DFT results

Cu1 O6 Sr2 U1 (C2/m) by r²SCAN -> unsigned on-site spin magnetic moment (Cu, w/ SOC) 0.64 Bohr magnetons
Au1 I8 Mn2 (C2/m) by r2SCAN+U+rVV10 -> unsigned on-site spin magnetic moment (Mn, w/ SOC) 4.45 Bohr magnetons, net spin magnetisation including spin-orbit coupling 9.08 μB per formula unit
Bi6RuO12 (P-1) by r²SCAN -> unsigned on-site spin magnetic moment (Ru, w/ SOC) 1.04 Bohr magnetons
Sr3Fe2WO9 (C2/m) by r2SCAN+U -> unsigned on-site spin magnetic moment (Fe, w/ SOC) 3.89 Bohr magnetons
Cl6 Ga1 Li1 Pa1 (P-31c) by r2SCAN+rVV10 -> unsigned on-site spin magnetic moment (Pa, w/ SOC) 0.86 Bohr magnetons, net spin magnetisation including spin-orbit coupling 0.93 μB per formula unit
CaMnCmTiO6 (Pc) by r2SCAN+U -> unsigned on-site spin magnetic moment (Mn, w/ SOC) 3.28 Bohr magnetons, size of the spin moment μ_S per curium atom with spin-orbit interaction included 6.20 Bohr magnetons, net spin magnetisation including spin-orbit coupling 2.83 μB per formula unit
Co1 Ir1 Y2 (Fm-3m) by r²SCAN -> unsigned on-site spin magnetic moment (Co, w/ SOC) 1.53 Bohr magnetons
CaHf2Zn9 (R-3m) by r²SCAN -> unsigned on-site spin magnetic moment (Hf, w/ SOC) 0.40 Bohr magnetons, net spin magnetisation including spin-orbit coupling 1.57 μB per formula unit
Pd4 Ta1 V1 (C2/m) by r²SCAN -> unsigned on-site spin magnetic moment (V, w/ SOC) 1.60 Bohr magnetons
O1 Pt2 Ti4 (Fd-3m) by r²SCAN -> unsigned on-site spin magnetic moment (Ti, w/ SOC) 0.15 Bohr magnetons, net spin magnetisation including spin-orbit coupling 0.89 μB per formula unit
Br8 Pu3 Rb1 (Pm-3m) by r2SCAN+rVV10 -> unsigned on-site spin magnetic moment (Pu, w/ SOC) 5.27 Bohr magnetons, net spin magnetisation including spin-orbit coupling 16.61 μB per formula unit
Li3 Np1 Pu2 Te6 (C2/m) by r2SCAN+rVV10 -> unsigned on-site spin magnetic moment (Np, w/ SOC) 3.66 Bohr magnetons, unsigned on-site spin magnetic moment (Pu, w/ SOC) 4.80 Bohr magnetons, net spin magnetisation including spin-orbit coupling 13.61 μB per formula unit